First-principles data

According to HSE06 with spin–orbit coupling, Al0.375Ga0.625N/In0.25Al0.75N on Al0.0625Ga0.9375N(0001) has a calculated energy gap of the first layer of 3.91 eV and a calculated energy gap of the second layer of 3.57 eV.